Calculated properties

* 4H-carborundum, O replacing C, 4H, C(h) site, q = 0, O off-center, defect density 1e20 cm⁻³, orientational average: r²SCAN + T-matrix and Boltzmann transport (remark: this method missed its lab check; rough, as a distortion around the defect is nearly unstable) reduction of the lattice thermal conductivity at 300 K 73 %, added thermal resistivity at 300 K 6.3 m K/kW
* boron nitride [F-43m], F replacing N, charge state +2, free-carrier scattering neglected, defect concentration 1 × 10²⁰ cm⁻³: HSE06 (partly with r²SCAN force constants) + T-matrix and Boltzmann transport (remark: the same calculation in r2SCAN missed its lab check on dopants that give free carriers; the defect's scattering is probably a little low) reduction of the lattice thermal conductivity at 300 K 49 %, added thermal resistivity at 300 K 1.1 m K/kW
* wurtzite AlN [P63mc], W on Al's site, charge +1, 2 unpaired electrons, no free-carrier scattering, 1e20 defects/cm³, averaged over directions: HSE06 (partly with r²SCAN force constants) + T-matrix and Boltzmann transport (remark: the same calculation in r2SCAN missed its lab check on dopants that give free carriers; the defect's scattering is probably a little low; leaves out scattering by the defect's spin or reorientation) reduction of the lattice thermal conductivity at 300 K 69 %, added thermal resistivity at 300 K 6.4 m K/kW
* c-boron monoarsenide, Cr replacing B, charge q = 0, 2S = 3, n_def = 1×10²⁰ cm⁻³: PBEsol (partly with r²SCAN force constants) + T-matrix and Boltzmann transport (remark: the same calculation in r2SCAN missed its lab check; leaves out scattering by the defect's spin or reorientation; from a small supercell, whose images affect the defect strongly; rough, as an atom is too loosely held to be harmonic) reduction of the lattice thermal conductivity at 300 K 95 %, added thermal resistivity at 300 K 15 m K/kW
* ZnInGaO4 [R3m], Ca on Zn's site, ordered model, neutral, 1e20 defects/cm³, averaged over directions: PBEsol (partly with r²SCAN force constants) + T-matrix and Boltzmann transport (remark: the same calculation in r2SCAN missed its lab check; the real, disordered material conducts heat much less well; probably a little high, from the phonon mesh) reduction of the lattice thermal conductivity at 300 K 9.1 %, added thermal resistivity at 300 K 4.3 m K/kW
* elemental silicon-I, Te at a substitutional site, charge state +2, free-carrier scattering neglected, defect concentration 1 × 10²⁰ cm⁻³: PBEsol (partly with r²SCAN force constants) + T-matrix and Boltzmann transport (remark: the same calculation in r2SCAN missed its lab check on dopants that give free carriers) reduction of the lattice thermal conductivity at 300 K 55 %, added thermal resistivity at 300 K 9.3 m K/kW
* zinc-blende AlAs [F-43m], interstitial H, charge -1, no free-carrier scattering, 1e20 defects/cm³: PBEsol (partly with r²SCAN force constants) + T-matrix and Boltzmann transport (remark: the same calculation in r2SCAN missed its lab check on dopants that give free carriers; the defect's scattering is probably a little low) reduction of the lattice thermal conductivity at 300 K 54 %, added thermal resistivity at 300 K 17 m K/kW
* MgO [Fm-3m], Ge on Mg's site, neutral, 1e20 defects/cm³: HSE06 (partly with r²SCAN force constants) + T-matrix and Boltzmann transport (remark: the same calculation in r2SCAN missed its lab check) reduction of the lattice thermal conductivity at 300 K 23 %, added thermal resistivity at 300 K 5.6 m K/kW